DFT results

[r²SCAN] MgSnBr₆ in #148 (remark: without LO-TO splitting): highest Γ-point phonon frequency = 221 cm-1
[r²SCAN] ZrNbMoN₃ in #164: bulk resistivity at room temperature = 71.1 μΩ cm